rhombohedral IrLaH6 (R-3m, #166), biaxial ε∥ = -2.4%, (11-20) plane by vdW-DF3-opt1 => energy relative to the unstrained cell 5.423 meV/atom, mean in-plane stress, positive in tension -4.048 GPa
trigonal Al6N5P (P31m, #157), biaxial ε∥ = +2.4%, (0001) plane by r²SCAN => energy relative to the unstrained cell 15.89 meV/atom, mean in-plane stress, positive in tension 8.898 GPa